First-principles data

the Bethe-Salpeter equation for an X-ray absorption spectrum (on r2SCAN's bands) gives K3(NO2)2I (No. 8) a cross-section at the first peak of the O K edge by the Bethe-Salpeter equation of 2.976 Mb.

the Bethe-Salpeter equation for an X-ray absorption spectrum (on r2SCAN's bands) gives LiOH (anhydrous lithium hydroxide) (No. 198) a cross-section at the first peak of the O K edge by the Bethe-Salpeter equation of 1.437 Mb.